DFT results

formula & symmetry & case & method & calculated electronic band gap [eV] \\
\hline
tungsten triselenide & No. 130 & (001)-plane biaxial strain: -1% & HSE06@PBE & 0.79 \\
AsNb2P & No. 9 & - & HSE06 & 0.00 \\